Q: What does PET-MAD-S 1.6 (machine-learned potential) give for orthorhombic In$_4$TlI$_5$ (Immm, no. 71)?
A: The formation energy per atom is -0.67 eV atom⁻¹.

Task: estimate the DFT (r2SCAN) result for trigonal GaNaAsH (P3m1, no. 156).
Answer: mean atomic volume 18.4 Å³ per atom

Q: What does HISS give for hexagonal Hf$_4$C$_2$SbP (P-6m2, no. 187)?
A: The calculated band-gap energy is 0.00 eV.

Q: What does DFT (r2SCAN) give for rhombohedral SnLa$_2$SrO$_6$ (R-3, no. 148) (uniaxial [11-20] strain of -3%)?
A: The ε(0) is 21.1.